{"compound": "trigonal Zr3CSbN", "space_group": "P-3m1", "method": "r2SCAN", "unscreened Drude plasma energy [eV]": 4.36, "lowest bare plasma energy over all polarisations [eV]": 3.85, "lowest bulk plasmon energy [eV]": 18.11, "−ε′/ε″ (633 nm)": 0.45, "solar absorptivity of the opaque material [%]": 37, "fraction of daylight transmitted by a 10-nm-thick film [%]": 29}
{"compound": "BaCu3GaS4", "space_group": "P3221", "method": "r2SCAN", "B0 [GPa]": 71}
{"compound": "CaGa2Al4", "space_group": "Cmmm", "method": "r2SCAN", "atomic volume [Å³/atom]": 19}
{"compound": "orthorhombic PdK2As2", "space_group": "Cmcm", "method": "r2SCAN+rVV10", "ratio of bulk modulus to shear modulus": 1.87, "longitudinal speed of sound [km s⁻¹]": 3.29, "transverse wave speed cT [km s⁻¹]": 1.84, "mean acoustic wave velocity [km s⁻¹]": 2.05, "TD [K]": 202, "minimum phonon thermal conductivity [W/m-K]": 0.43}
{"compound": "monoclinic ZnBa2AsN", "space_group": "P21/m", "method": "r2SCAN+rVV10", "stiffness matrix element C46 [GPa]": -0.2}
{"compound": "KCuPdO2", "space_group": "Imma", "method": "HSE06", "theoretical smallest valence-to-conduction band separation at the same k-point [eV]": 3.22, "bandgap calculated with spin–orbit coupling (SOC) [eV]": 2.68}
{"compound": "tetragonal Ir4FeLa2P3", "space_group": "P-4m2", "method": "r2SCAN", "formation energy per atom [eV per atom]": -1.0}
{"compound": "monoclinic MgSc5P6", "space_group": "C2/m", "method": "r2SCAN", "unscreened Drude plasma energy [eV]": 2.94, "lowest bulk plasmon energy [eV]": 17.49, "interband transition threshold [eV]": 0.37, "solar absorptivity of the opaque material [%]": 60, "fraction of daylight transmitted by a 10-nm-thick film [%]": 41, "width of the hyperbolic frequency range [eV]": 0.00}
{"compound": "cubic BiRu2Sc", "space_group": "Fm-3m", "method": "r2SCAN", "Drude plasma energy ħΩ_p [eV]": 0.77, "Fermi velocity vF (rms) [×10⁵ m/s]": 3.20, "λ × ρ0 [×10⁻¹⁶ Ω m²]": 361}
{"compound": "orthorhombic PtNiCoV", "space_group": "Pmmm", "method": "r2SCAN", "mean V spin moment together with the spin it induces in its surroundings [μB]": 1.59, "mean Co spin moment together with the spin it induces in its surroundings [μB]": 1.49}
{"compound": "orthorhombic HgBa2S3", "space_group": "Pnma", "method": "r2SCAN+rVV10", "average electron effective mass [m_e]": 0.34}
{"compound": "hexagonal CdCuDy", "space_group": "P-62m", "method": "r2SCAN", "B0 [GPa]": 80}
{"compound": "triclinic (NH4)2Cu2P6O18·8H2O", "space_group": "P-1", "method": "r2SCAN+U+rVV10", "2p orbital population per N atom (occupied states)": 4.2, "band center ε_2p − E_VBM of occupied N states [eV]": -6.78, "1s orbital population per H atom (occupied states)": 0.4, "band center ε_1s − E_VBM of occupied H states [eV]": -7.13, "3d orbital population per Cu atom (occupied states)": 9.1, "band center ε_3d − E_VBM of occupied Cu states [eV]": -2.91}
{"compound": "monoclinic C15H14FeO4", "space_group": "Cc", "method": "r2SCAN+rVV10", "3d orbital population per Fe atom (occupied states)": 6.7, "band center ε_3d − E_VBM of occupied Fe states [eV]": -0.59, "1s orbital population per H atom (occupied states)": 0.7, "band center ε_1s − E_VBM of occupied H states [eV]": -6.41, "2p orbital population per C atom (occupied states)": 2.7, "band center ε_2p − E_VBM of occupied C states [eV]": -5.51}
{"compound": "monoclinic SnPuTl2Se4", "space_group": "P2/m", "method": "r2SCAN+rVV10", "orbital-resolved DOS at EF for Tl 6s (eV⁻¹ per Tl atom)": 0.027, "orbital-resolved DOS at EF for Tl 6p (eV⁻¹ per Tl atom)": 0.036, "orbital-resolved DOS at EF for Pu 6d (eV⁻¹ per Pu atom)": 0.066, "orbital-resolved DOS at EF for Pu 5f (eV⁻¹ per Pu atom)": 2.09, "orbital-resolved DOS at EF for Sn 5s (eV⁻¹ per Sn atom)": 0.15, "orbital-resolved DOS at EF for Sn 5p (eV⁻¹ per Sn atom)": 0.015}
{"compound": "tetragonal Ga3CuPd12", "space_group": "P4/mmm", "method": "r2SCAN", "average interband ε₂ between 800 and 2500 nm": 57}